rev-vdW-DF2 predicts that the reaction H2O* + I* → HI* + OH* on Si-terminated HfSi(210) (axes b < c < a) has an oxygen-hydrogen distance in the activated complex (bond being broken) of 3.26 Å, a H-I separation at the saddle point for the nascent bond of 1.69 Å, a TS imaginary mode frequency with a frozen slab (absolute value) of 26 1/cm, a Q_ads^TS (Bader, net) of -0.71 e and a ZPE(TS) − ZPE(reactant state) of -0.17 eV. rev-vdW-DF2 gives CCOH(ads) → CCO(ads) + H(ads) on the Ir(100) surface an oxygen-hydrogen distance in the activated complex (bond being broken) of 1.37 Å, a TS imaginary mode frequency with a frozen slab (absolute value) of 1603 1/cm, a Q_ads^TS (Bader, net) of -0.44 e and a ZPE(TS) − ZPE(reactant state) of -0.22 eV.